Crystal & System & Method & Result \\
\hline
4H-silicon carbide & carbon-site oxygen (OC), 4H host, h site of the C sublattice, +1 charge state, spin-1/2, near-Cs symmetry & HSE06 & net spin on all the C atoms 0.20 electrons; net spin on all the O atoms 0.11 electrons; net spin on all the Si atoms 0.69 electrons \\
cubic diamond (carbon) & substitutional nitrogen atom (NC), defect charge 0, electron spin 1/2, point symmetry close to C_3v & PBEsol on HSE06 geometries & net spin on all the C atoms 0.82 electrons; net spin on all the N atoms 0.18 electrons \\